Computed values

When the reaction C=C + HBr → C(Br)-CH of one molecule with one C=C bond in hydrogenated amorphous carbon (a-C:H) with 36% H (modelled as C96H54) (at one 1.34 Å bond picked for a low transition state, with the attacked C bonded to 3 C, and the double bond's other C to 1 H and 2 C at angles of 119° and 126° to the bond, with the molecule beside it, before it reacts) is calculated with r2SCAN+rVV10 (remark: the glass is a bond-switching model), the Bader effective charge of the C being attacked is -0.14 e, the q_Bader of the double bond's other C is 0.02 e, the Bader charge on the Br atom of the molecule is -0.16 e and the Bader charge on the transferred H atom is 0.15 e.